First-principles data

ruthenium monosilicide (Pm-3m, no. 221), vacancy-mediated vanadium diffusion, on Ru's site, paired with a vacancy of Ru / r2SCAN (remark: not checked against measurements) / solute-vacancy binding energy (positive if they attract): 0.01 eV
freestanding ZrO2 membrane with (100) faces and 6 cation layers, derived from the polar oIII polymorph (Pca2_1), polar axis c, 1×2 cell, bare, doped with 1 Be for Zr and 1 O vacancy per 51 Å² cell, dopants in the middle layers / r2SCAN+rVV10 (remark: not checked against measurements; the doped film is only metastable; the k-mesh can miss a band edge) / ionisation energy (face with the higher vacuum level): 7.58 eV / ionisation energy (face with the lower vacuum level): 7.37 eV / electron affinity (face with the higher vacuum level): 3.77 eV / electron affinity (face with the lower vacuum level): 3.56 eV / theoretical band gap (counting any surface states): 3.81 eV
(1-102)-oriented α-phase Al2O3 (initially adsorbate-free) with 2 F substituted per O removed, at 6.6 O removed per nm², 1.22 nm² cell / r2SCAN+rVV10 (remark: a rebuilt layer, which a real surface needn't reach) / mean Bader charge (added F bonded to 2 Al): -0.89 e / mean F-Al bond length (added F bonded to 2 Al): 1.828 Å
silicon, N substitutional next to a C substitutional, net spin 1 μB at charge 0 and 0 μB at charge -1 / r2SCAN (remark: such values missed their lab check) / emission width at 0 K (electron capture at charge 0): 0.13 eV / emission width at 0 K (hole capture at charge -1): 0.12 eV
Ga vacancy near the HfO2/GaAs(110) interface, 7.1 Å into the GaAs from interface 2, the lower (110) face of GaAs against HfO2, at a site bonded to 4 As / HSE06 (remark: one site in one model; this method missed its lab check) / transition level above valence band of GaAs (-2/-3): 0.67 eV / transition level below conduction band of GaAs (-2/-3): 0.58 eV / transition level above valence band of amorphous HfO2 (-2/-3): 3.86 eV / transition level below conduction band of amorphous HfO2 (-2/-3): 1.69 eV
SiGe (F-43m) at a substitutional O doping level of 3.7×10²⁰ cm⁻³ (Ge-site dopant fraction x = 1.56%), ordered alloy, periodic array of neutral dopants, at the undoped r2SCAN lattice, site symmetry mm2, no spin-orbit coupling / LAK on r2SCAN geometries (remark: not checked against measurements; one dopant per cell can't show mixed charge states) / number of free carriers per dopant in the host's bands: 0.00
HCl adsorbed on a bare IrO2(110) slab, coverage 0.83 per nm², reacted: split into Cl (on Ir) and H (on O), 1 Cl-H bond opened / rev-vdW-DF2 (remark: the thin slab distorts) / shortest bond from adsorbate Cl to surface Ir: 2.31 Å
breaking of the Si-N bond in a cluster model of SiCN, Si(CH2SiH3)(OH)2-NHSiH3, on reaction with H2F3⁻ in the aqueous phase, 3 further explicit waters, etchant at 1 mol/L, associative path / ωB97M-V/SMD//B3LYP-D4 (remark: this method missed its lab check; ωB97M-V's Si-N barriers are far below those from measured etch rates) / gas-phase electronic part of the Gibbs energy barrier at 25 °C: -41.6 kJ/mol / continuum solvation part of the Gibbs energy barrier at 25 °C: 9.6 kJ/mol / zero-point part of the Gibbs energy barrier at 25 °C: 22.5 kJ/mol / thermal enthalpy part of the Gibbs energy barrier at 25 °C: -5.1 kJ/mol / entropic (-TΔS) part of the Gibbs energy barrier at 25 °C: 68.2 kJ/mol
amorphous phase of In-Ga-Zn-O with 3:2:1 cation stoichiometry, O atom (bonded to 1 In, 1 Ga and 1 Zn at 1.84 to 2.07 Å), defect-free, quenched sample 6 / r2SCAN (remark: such values missed their lab check; a learned potential made the glass) / quadrupole coupling C_Q of ¹⁷O: 3.79 MHz / field-gradient asymmetry η: 0.84
cubic indium oxide, Se atom occupying an O lattice site, net spin 1 μB at charge +3 and 0 μB at charge +2, in a metastable form at charge +2 / HISS (remark: it has rearranged away from the named sites; one charge is never the lowest (negative U); such values missed their lab check) / emission width at 0 K (electron capture at charge +3): 0.47 eV
COOH* → COH* + O* on Rh(100) / harmonic transition-state theory on r2SCAN+rVV10//rev-vdW-DF2 (remark: the same calculation in rev-vdW-DF2 missed its lab check on barriers) / log10 of the forward rate constant in s⁻¹ (200 °C): 1.8 / log10 of the forward rate constant in s⁻¹ (300 °C): 3.8 / log10 of the forward rate constant in s⁻¹ (400 °C): 5.3 / log10 of the backward rate constant in s⁻¹ (300 °C, per site at unit coverages): 2.0
In_Hf defect near the interface between amorphous HfO2 and the amorphous InGa3Zn2O8 beneath it, 0.6 Å into the amorphous HfO2 from interface 2, at a site bonded to 6 O / TASK (remark: one site in one model; includes a wider rearrangement of the stack; involves a charge at which the stack's own anions bond to each other; not converged with the cell's size; the same calculation in HSE06 missed its lab check) / transition level above valence band of amorphous InGa3Zn2O8 (+1/-1): 0.69 eV
bare zinc-blende ZnS(110), Cl atom (bonded to Hf; one of 2 alike) of intact adsorbed HfCl4, coverage 0.82 per nm² / HSE06 ΔSCF on r2SCAN+rVV10 geometries (remark: its lab check passed, but had no case like this) / core-level Cl 2p3/2 binding energy (from the vacuum level of the adsorbate-free surface, calibrated to one measured line): 204.18 eV
bare Ru(0001), band of the torsion of CH3 bonded to N (the lower in wavenumber of 2 such; 4 modes per cell) at the reacting site after the step Hf(NMe2)4 → Hf(NMe2)3* + NMe2*, 1.0 nm² cell / r2SCAN+rVV10 (remark: not checked against measurements; the product may have lower forms) / infrared intensity (per cell, field normal to the surface): 0.4 km/mol
a Si dangling bond (backed by two Si and one O) near the interface of SiO2 on Si(001) (model 3), 0.7 Å into the Si from interface 2, total charge 0, reaction: Si-H + HF → Si-F + H2 / r2SCAN + transition-state theory with a kT/h prefactor (remark: one path at one site in one model; an end point may not be fully relaxed; not checked against measurements) / log10 of the zero-point-corrected forward rate per second (at 125 °C): -1.0 / log10 of the zero-point-corrected forward rate per second (at 400 °C): 4.9
Y solute at the Σ19 (116)/[1-10] symmetrical tilt grain boundary of bcc Mo, substituting for Mo 2.5 Å from the boundary plane, one solute atom per 0.61 nm² / r2SCAN (remark: this method missed its lab check) / segregation energy from a substitutional site in bulk Mo (negative if bound): -1.67 eV
ZrSiO4 (I41/amd), vacancy of O next to a vacancy of O, charge -1, spin 1/2, about C2 symmetry, nucleus: O with 1 Si at 1.61 Å and 2 Zr at 2.21 to 2.24 Å, 2.24 Å from the atom with the most spin, mean of 2 alike / PBEsol on HSE06 geometries (remark: this charge is never the stable one) / isotropic ¹⁷O hyperfine coupling a: 3.86 MHz / axial ¹⁷O hyperfine coupling b (A∥ = a + 2b): -1.22 MHz / net spin on the atom (in its Voronoi cell): 0.027 electrons
interstitial H near the interface of Al2O3 on As-terminated GaAs(001), 8.8 Å into the GaAs from interface 1, the upper As-terminated (001) face of GaAs against Al2O3, bonded to 1 As + 1 Ga at charge +1, bonded to 1 Ga at charge -1 / r2SCAN (remark: one site in one model; the same calculation in HSE06 missed its lab check) / transition level above valence band of GaAs (+1/-1): 0.57 eV
NbAs (I41md), free-standing 1.13 nm thick (112) film, 10 atomic layers, unlike faces with the top one Nb-terminated, with 3.2 N atoms/nm² adsorbed in an ordered layer on the top face / r2SCAN (remark: not checked against measurements; magnetic here, unlike the bulk, perhaps spuriously) / adsorption energy per N atom (against ½ N2, negative if bound, without zero-point energy): -1.12 eV
Hf-N cleavage by aqueous HF2⁻ etchant on surface-oxidized Hf nitride (surface cluster model HfF3-NHHf(OH)3), 3 further explicit waters, etchant at 1 mol/L, a path on which the metal first binds the new group / ωB97M-V/C-PCM//B3LYP-D4 (remark: this method missed its lab check; the metal has fewer neighbors than in many solids, so may react far more easily than its film; the metal may hold too few waters; ωB97M-V's barriers on metals are below measured ones; forms with a further bridge, which can be much lower, were left out) / Gibbs energy barrier at 25 °C (largest rise from the reactants or any minimum reached first): 69.5 kJ/mol / log10 of the Eyring rate per bond in s⁻¹ (25 °C, 1 mol/L of etchant): 0.6
ferroelectric lithium tantalate, Cu atom occupying a Li lattice site / DD-RSH-CAM (remark: this method missed its lab check on levels) / emission width at 300 K (electron capture at charge +2): 0.79 eV
a rearranged form of hydroxylated hexagonal La2O3(0001), with OH, after adsorbing 6.7 HF per nm², 1.20 nm² cell / r2SCAN+rVV10 (remark: a rebuilt layer, which a real surface needn't reach) / lowest unoccupied level of the slab's upper half (relative to vacuum): -1.63 eV
BAs (F-43m) with Te on 1.56% of the As sites (5.7×10²⁰ cm⁻³), periodic array of neutral dopants, at the undoped r2SCAN lattice, no spin-orbit coupling / r2SCAN (remark: not checked against measurements) / shift of the valence band edge on doping (aligned at the host's cores): -0.028 eV / spectral weight kept by the valence band edge: 100 % / share of the valence band edge on Te: 0.9 % / shift of the conduction band edge on doping (aligned at the host's cores): -0.058 eV / spectral weight kept by the conduction band edge: 99 % / share of the conduction band edge on Te: 4.4 %
(101)-oriented alpha-cristobalite SiO2 with a silanol number of 4.9 OH/nm2 (all single silanols), reaction Ga-O-H* + Ti(OMe)4 → Ga-O-Ti(OMe)3* + MeOH (next cycle's ligand exchange; following O-H* + GaMe3 → O-GaMe2* + CH4 and then O-GaMe2* + H2O → O-GaMe(OH)* + CH4 and then O-GaMe(OH)* + H2O → O-Ga(OH)2* + CH4; the grafted Ga is bonded to one O and one OH of the surface), 1.63 nm² cell / rev-vdW-DF2//r2SCAN+rVV10 (remark: not checked against measurements; the reference surface relaxed to a lower form; the starting fragment isn't quite the equation's) / reaction energy (from the separated reactants to the separated products): -0.05 eV / reaction energy (from the separated reactants to the separated products, at the best site found): -0.51 eV / reaction energy (from the separated reactants to the adsorbed products, before desorption): -1.14 eV / desorption energy of the gaseous product: 1.09 eV
m-hafnium oxide, Ta atom occupying a Hf lattice site next to a Sr atom occupying a Hf lattice site, charge 0, spin 1/2, about C1 symmetry, nucleus: Hf with 7 O at 2.03 to 2.23 Å, 3.09 Å from the atom with the most spin / r2SCAN on HSE06 geometries (remark: the isotropic part lacks core polarization) / isotropic ¹⁷⁷Hf hyperfine coupling a: -7.65 MHz / axial ¹⁷⁷Hf hyperfine coupling b (A∥ = a + 2b): -0.36 MHz
amorphous Ga-Zn oxide (Ga:Zn = 1:1), Zn atom (neighbours O at 1.91, 2.00 and 2.12 Å; H at 1.58 Å; nearest metal Zn at 2.92 Å; 1.58 Å from the defect) at an O vacancy with one H 2.2 Å away (charge -1; as H on metal; the missing O was bonded to 1 Ga and 3 Zn; the metals nearest to the vacant site are Zn at 1.5 Å, Zn at 1.9 Å, Zn at 2.1 Å, Ga at 2.3 Å and Ga at 3.4 Å) / LAK on r2SCAN geometries (remark: such values missed their lab check; a learned potential made the glass; the structure isn't a minimum in HSE06; metals trap two of the electrons) / quadrupole coupling C_Q of ⁶⁷Zn: 27.6 MHz / field-gradient asymmetry η: 0.76
bare (110) surface of InAs, etch step CH3Cl(g) → CH3 (on 1 As) + Cl (on 1 In) (CH3Cl breaking its C-Cl bond), 1.57 nm² cell / r2SCAN+rVV10 (remark: not checked against measurements) / adsorption energy before reaction (negative if bound): -0.54 eV / reaction energy (from the separated reactants to the product): -1.47 eV
second saddle point on the path by which F⁻ cleaves the In–N bond of the InN model compound In(NH2)2(NH3)-NHIn(NH2)2(NH3) in water, 3 further explicit waters, etchant at 1 mol/L, a path on which the metal first binds the new group; at this point: In-N breaks / B3LYP-D4/C-PCM / In-N distance (bond to the leaving group): 2.952 Å / magnitude of the imaginary frequency: 132 cm-1
initially adsorbate-free Al(100) slab with Cl added at an areal density of 0.8 nm⁻², recoil ejection of Cl from the surface, kick along the outward normal to the Cl atom, which has 2 Cl-Al bonds to the surface and is outermost, 1.27 nm² cell at 0 K, one trajectory after a recoil of 3.972 eV / r2SCAN molecular dynamics (remark: the fragment may still share charge with the slab where its flight was stopped) / magnetic moment within the Cl's atomic spheres (at 12.98 fs): 0.00 μB / magnetic moment within the Cl's atomic spheres (at 23.96 fs): 0.00 μB / magnetic moment within the Cl's atomic spheres (at 39.03 fs): 0.00 μB / magnetic moment within the Cl's atomic spheres (at 53.56 fs): 0.00 μB / magnetic moment within the Cl's atomic spheres (at 73.72 fs): 0.00 μB / magnetic moment within the Cl's atomic spheres (at 96.52 fs): 0.31 μB
amorphous Ga-Zn oxide (Ga:Zn = 5:1), Ga atom (neighbours O at 1.83, 1.86 and 1.88 Å; H at 1.56 Å; nearest metal Ga at 3.19 Å; 1.56 Å from the defect) at an O vacancy holding one H (charge +1; as H on metal; the missing O was bonded to 3 Ga; nearest metals Ga at 1.7 Å, Ga at 2.3 Å, Ga at 2.5 Å, Ga at 2.9 Å and Ga at 3.3 Å) / HSE06 ΔSCF on r2SCAN geometries (remark: not checked against measurements; a learned potential made the glass; without the cell's charged background, about 0.2 eV higher per unit of positive charge) / core-level Ga 2p binding-energy shift (relative to its element's mean in the defect-free film): -0.68 eV
a single Ga adatom on monolayer MoS2 / PBEsol (remark: the same calculation in r2SCAN+rVV10 missed its lab check on metal adatoms) / adsorption energy from the free atom (negative if bound): -1.447 eV
pristine Co(0001), Cl atom (in Cl3OW; bonded to W, and to Co of the surface) of reacted WOCl4 (split into Cl3OW (on Co) and Cl (on Co)), coverage 1.19 per nm² / r2SCAN+rVV10 (remark: other products may be lower) / bond length Cl-W: 2.38 Å / bond length Cl-Co (to the surface): 2.35 Å / height above the adsorbate-free surface's top heavy atom: 2.5 Å